Computed values

Within ωB97M-V//ωB97X-D3(BJ), the gas-phase dissociative ionization e⁻ + GaOF → GaO⁺ + F + 2 e⁻ (remark: not checked against measurements; unsure, as CCSD(T) disagrees) is found to have a thermodynamic energy threshold E_thr at 0 K of 14.38 eV.

the gas-phase dissociative electron attachment e⁻ + MgCpBr → MgCp⁻ + Br was studied in r²SCAN-D4//ωB97X-D3(BJ) (remark: not checked against measurements), where its thermodynamic energy threshold E_thr at 0 K equals 3.53 eV.